Simulation summary

With transition-state theory with Eckart tunneling on CCSD(T)//ωB97X-D3(BJ), we obtain for the silyl-transfer reaction CuCl + Si2H6 → Cu(SiH3) + SiH3Cl in the gas phase (remark: not checked against measurements; overstated, as the saddle lies below the reactants; its basis overbinds saddles with such heavy atoms, so the barrier is probably too low) a log10 k at 100 °C (high-pressure limit, k in cm³ molecule⁻¹ s⁻¹) of -9.8, a log10 k at 200 °C (high-pressure limit, k in cm³ molecule⁻¹ s⁻¹) of -10.3, a log10 k at 300 °C (high-pressure limit, k in cm³ molecule⁻¹ s⁻¹) of -10.7 and a log10 k at 400 °C (high-pressure limit, k in cm³ molecule⁻¹ s⁻¹) of -11.0.

With transition-state theory with Eckart tunneling on ωB97M-V//ωB97X-D3(BJ), we obtain for the homogeneous gas reaction in which WCl6 and SiH2I2 swap ligands to yield WCl5I and SiH2ClI (remark: not checked against measurements) a log10 k at 100 °C (high-pressure limit, k in cm³ molecule⁻¹ s⁻¹) of -34.6, a log10 k at 200 °C (high-pressure limit, k in cm³ molecule⁻¹ s⁻¹) of -30.5, a log10 k at 300 °C (high-pressure limit, k in cm³ molecule⁻¹ s⁻¹) of -27.8 and a log10 k at 400 °C (high-pressure limit, k in cm³ molecule⁻¹ s⁻¹) of -25.8.

With transition-state theory with Eckart tunneling on PBE0-D3(BJ)//ωB97X-D3(BJ), we obtain for the gas-phase protolysis Ir(EtCp)(cod) + HCl → Ir(cod)Cl + EtCpH (EtCpH: 1-ethylcyclopentadiene, cod: 1,5-cyclooctadiene) (remark: the same calculation in ωB97M-V missed its lab check on rates) a log10 k at 100 °C (high-pressure limit, k in cm³ molecule⁻¹ s⁻¹) of -26.2, a log10 k at 200 °C (high-pressure limit, k in cm³ molecule⁻¹ s⁻¹) of -23.5, a log10 k at 300 °C (high-pressure limit, k in cm³ molecule⁻¹ s⁻¹) of -21.8 and a log10 k at 400 °C (high-pressure limit, k in cm³ molecule⁻¹ s⁻¹) of -20.5.

Calculations on the silyl-transfer reaction InF3 + SiH4 → In(SiH3)F2 + HF in the gas phase with transition-state theory with Eckart tunneling on CCSD(T)//ωB97X-D3(BJ) (remark: not checked against measurements; its basis overbinds saddles with such heavy atoms, so the barrier is probably too low) yield a log10 k at 100 °C (high-pressure limit, k in cm³ molecule⁻¹ s⁻¹) of -24.6, a log10 k at 200 °C (high-pressure limit, k in cm³ molecule⁻¹ s⁻¹) of -22.1, a log10 k at 300 °C (high-pressure limit, k in cm³ molecule⁻¹ s⁻¹) of -20.3 and a log10 k at 400 °C (high-pressure limit, k in cm³ molecule⁻¹ s⁻¹) of -19.1.

With transition-state theory with Eckart tunneling on PW6B95-D3(BJ)//ωB97X-D3(BJ), we obtain for the reaction of SiHCl3 with HI to form SiHCl2I and HCl in the gas phase (remark: the same calculation in ωB97M-V missed its lab check on rates) a log10 k at 100 °C (high-pressure limit, k in cm³ molecule⁻¹ s⁻¹) of -35.2, a log10 k at 200 °C (high-pressure limit, k in cm³ molecule⁻¹ s⁻¹) of -30.5, a log10 k at 300 °C (high-pressure limit, k in cm³ molecule⁻¹ s⁻¹) of -27.3 and a log10 k at 400 °C (high-pressure limit, k in cm³ molecule⁻¹ s⁻¹) of -25.1.

Calculations on the gas-phase addition reaction of MoOF4 with CH3OH giving Mo(CH3O)(OH)F4 with transition-state theory with Eckart tunneling on r2SCAN-D4//ωB97X-D3(BJ) (ωB97X-V for some structures) (remark: not checked against measurements; may be far slower at low pressure) yield a log10 k at 100 °C (high-pressure limit, k in cm³ molecule⁻¹ s⁻¹) of -21.5, a log10 k at 200 °C (high-pressure limit, k in cm³ molecule⁻¹ s⁻¹) of -20.0, a log10 k at 300 °C (high-pressure limit, k in cm³ molecule⁻¹ s⁻¹) of -19.0 and a log10 k at 400 °C (high-pressure limit, k in cm³ molecule⁻¹ s⁻¹) of -18.3.

Calculations on the abstraction RhH(CO)4(g) + H(g) → Rh(CO)4(g) + H2(g) with transition-state theory with Eckart tunneling on ωB97M-V//ωB97X-D3(BJ) (remark: not checked against measurements) yield a log10 k at 100 °C (high-pressure limit, k in cm³ molecule⁻¹ s⁻¹) of -11.0, a log10 k at 200 °C (high-pressure limit, k in cm³ molecule⁻¹ s⁻¹) of -10.9, a log10 k at 300 °C (high-pressure limit, k in cm³ molecule⁻¹ s⁻¹) of -10.7 and a log10 k at 400 °C (high-pressure limit, k in cm³ molecule⁻¹ s⁻¹) of -10.6.

Calculations on the gas-phase ligand exchange Cu(Me-amd) + BH3 → CuH + BH2N(C(CH3)(NCH3))(CH3) (Me-amd: N,N'-dimethylacetamidinate) with transition-state theory with Eckart tunneling on PBE0-D3(BJ)//ωB97X-D3(BJ) (remark: not checked against measurements; in ωB97M-V at 300 °C it's limited by collisions, so only an upper bound; overstated, as the saddle lies below the reactants; the pair may be trapped as a complex) yield a log10 k at 100 °C (high-pressure limit, k in cm³ molecule⁻¹ s⁻¹) of -9.2, a log10 k at 200 °C (high-pressure limit, k in cm³ molecule⁻¹ s⁻¹) of -9.2, a log10 k at 300 °C (high-pressure limit, k in cm³ molecule⁻¹ s⁻¹) of -9.1 and a log10 k at 400 °C (high-pressure limit, k in cm³ molecule⁻¹ s⁻¹) of -9.1.

With transition-state theory with Eckart tunneling on ωB97M-V//ωB97X-D3(BJ), we obtain for the gas-phase ligand exchange WF6 + SiH(CH3)3 → WHF5 + SiF(CH3)3 (remark: not checked against measurements; part of the path wasn't followed, so the barrier may be higher) a log10 k at 100 °C (high-pressure limit, k in cm³ molecule⁻¹ s⁻¹) of -25.8, a log10 k at 200 °C (high-pressure limit, k in cm³ molecule⁻¹ s⁻¹) of -23.3, a log10 k at 300 °C (high-pressure limit, k in cm³ molecule⁻¹ s⁻¹) of -21.7 and a log10 k at 400 °C (high-pressure limit, k in cm³ molecule⁻¹ s⁻¹) of -20.6.

With transition-state theory with Eckart tunneling on r2SCAN-D4//ωB97X-D3(BJ), we obtain for the homogeneous gas reaction in which TiCl4 and SiH2Cl2 swap ligands to yield TiHCl3 and SiHCl3 (remark: not checked against measurements; part of the path wasn't followed, so the barrier may be higher) a log10 k at 100 °C (high-pressure limit, k in cm³ molecule⁻¹ s⁻¹) of -29.5, a log10 k at 200 °C (high-pressure limit, k in cm³ molecule⁻¹ s⁻¹) of -26.4, a log10 k at 300 °C (high-pressure limit, k in cm³ molecule⁻¹ s⁻¹) of -24.3 and a log10 k at 400 °C (high-pressure limit, k in cm³ molecule⁻¹ s⁻¹) of -22.8.

Calculations on the gas-phase reaction HfCpCl3 + SiCl(OSiH3)3 → HfCl4 + Si(OSiH3)3(cyclo[CHCHCHCHCH]) (second reactant: a molecular model of a chloride; surface modeled: silica) with transition-state theory with Eckart tunneling on PBE0-D3(BJ)//ωB97X-D3(BJ) (remark: not checked against measurements) yield a log10 k at 100 °C (high-pressure limit, k in cm³ molecule⁻¹ s⁻¹) of -46.5, a log10 k at 200 °C (high-pressure limit, k in cm³ molecule⁻¹ s⁻¹) of -40.5, a log10 k at 300 °C (high-pressure limit, k in cm³ molecule⁻¹ s⁻¹) of -36.6 and a log10 k at 400 °C (high-pressure limit, k in cm³ molecule⁻¹ s⁻¹) of -33.7.

Calculations on the gas-phase addition MoO2F2 + H2 → Mo(OH)2F2 with transition-state theory with Eckart tunneling on PW6B95-D3(BJ)//ωB97X-D3(BJ) (remark: not checked against measurements; needs a change of spin, so may be far slower; may be far slower at low pressure; a path in another spin may be far faster) yield a decadic logarithm of the infinite-pressure rate coefficient in cm³ s⁻¹ molecule⁻¹ for the singlet route at 100 °C of -39.1, a decadic logarithm of the infinite-pressure rate coefficient in cm³ s⁻¹ molecule⁻¹ for the singlet route at 200 °C of -34.1, a decadic logarithm of the infinite-pressure rate coefficient in cm³ s⁻¹ molecule⁻¹ for the singlet route at 300 °C of -30.5 and a decadic logarithm of the infinite-pressure rate coefficient in cm³ s⁻¹ molecule⁻¹ for the singlet route at 400 °C of -27.9.

With transition-state theory with Eckart tunneling on PBE0-D3(BJ)//ωB97X-D3(BJ), we obtain for the gas-phase reaction Si(CH3)3(N(CH3)2) + cyclo[CH2SiH2CH2SiH2] → Si(CH3)3(CH2SiH2CH2SiH2N(CH3)2) (second reactant: a molecular model of a carbosilane ring of two Si; surface modeled: a low-k organosilicate) (remark: not checked against measurements) a log10 k at 100 °C (high-pressure limit, k in cm³ molecule⁻¹ s⁻¹) of -36.4, a log10 k at 200 °C (high-pressure limit, k in cm³ molecule⁻¹ s⁻¹) of -32.3, a log10 k at 300 °C (high-pressure limit, k in cm³ molecule⁻¹ s⁻¹) of -29.5 and a log10 k at 400 °C (high-pressure limit, k in cm³ molecule⁻¹ s⁻¹) of -27.6.

Calculations on the abstraction ZrCl4(g) + H(g) → ZrCl3(g) + HCl(g) with transition-state theory with Eckart tunneling on r2SCAN-D4//ωB97X-D3(BJ) (remark: not checked against measurements) yield a log10 k at 100 °C (high-pressure limit, k in cm³ molecule⁻¹ s⁻¹) of -15.8, a log10 k at 200 °C (high-pressure limit, k in cm³ molecule⁻¹ s⁻¹) of -14.5, a log10 k at 300 °C (high-pressure limit, k in cm³ molecule⁻¹ s⁻¹) of -13.6 and a log10 k at 400 °C (high-pressure limit, k in cm³ molecule⁻¹ s⁻¹) of -13.0.

With transition-state theory with Eckart tunneling on PBE0-D3(BJ)//ωB97X-D3(BJ) (ωB97X-V for some structures), we obtain for W(CO)5 + SiH2Cl2 → W(SiH2Cl)Cl(CO)5 (gas phase, oxidative addition) (remark: the same calculation in ωB97M-V missed its lab check on rates; overstated, as the saddle lies below the reactants; may be far slower at low pressure) a log10 k at 100 °C (high-pressure limit, k in cm³ molecule⁻¹ s⁻¹) of -14.9, a log10 k at 200 °C (high-pressure limit, k in cm³ molecule⁻¹ s⁻¹) of -14.9, a log10 k at 300 °C (high-pressure limit, k in cm³ molecule⁻¹ s⁻¹) of -14.9 and a log10 k at 400 °C (high-pressure limit, k in cm³ molecule⁻¹ s⁻¹) of -14.9.

With transition-state theory with Eckart tunneling on ωB97M-V//ωB97X-D3(BJ), we obtain for the abstraction PtCl2(CO)2(g) + H(g) → PtCl(CO)2(g) + HCl(g) (remark: not checked against measurements; in ωB97M-V at 300 °C it's limited by collisions, so only an upper bound; overstated, as the saddle lies below the reactants; strong spin-orbit coupling is left out) a log10 k at 100 °C (high-pressure limit, k in cm³ molecule⁻¹ s⁻¹) of -8.7, a log10 k at 200 °C (high-pressure limit, k in cm³ molecule⁻¹ s⁻¹) of -8.6, a log10 k at 300 °C (high-pressure limit, k in cm³ molecule⁻¹ s⁻¹) of -8.6 and a log10 k at 400 °C (high-pressure limit, k in cm³ molecule⁻¹ s⁻¹) of -8.5.